ordered MoSe₁.₅Te₀.₅ in #156, Fe_Mo defect (next to 3 Se and 3 Te), substituted fraction x = 1/8 by rev-vdW-DF2 -> calculated HOMO-LUMO gap 0.000 eV
Cs₂ThH₂S₄ in #2, Br_S defect (next to 2 Th), substituted fraction x = 1/16 by HISS -> calculated HOMO-LUMO gap 0.000 eV